mBEEF run on La4PdPt7Ag2Ga6 (I-42m) (remark: doubtful: it includes the strain energy of another functional's geometry) finished: mixing enthalpy with respect to P-4m2 La2Pd4AgGa3 and P-4m2 La2Pt4AgGa3 = -4.741 meV per atom